First-principles data

We ran r2SCAN+D3(BJ) on α-BiI and found that its lattice constant a is 14.69 Å, its b is 4.377 Å, its lattice constant c is 20.28 Å and its angle β between the conventional lattice vectors a and c is 93.31 degrees.